First-principles data

| Compound | Symmetry | Method | Mean Bader atomic volume of scandium [Å³] | Mean Bader atomic volume of nickel [Å³] | Mean Bader atomic volume of palladium [Å³] |
|---|---|---|---|---|---|
| Sc3Ni8Pd | R3m | r2SCAN | 10.3 | 13.5 | 17.8 |